With r2SCAN with spin-orbit coupling, we obtain for OsAsP (Pmn2$_1$) a valence-band-edge spin splitting calculated with r²SCAN of 10 meV, a conduction-band-edge spin splitting calculated with r²SCAN of 28 meV and a valence-band-edge valley splitting calculated with r²SCAN of 10 meV.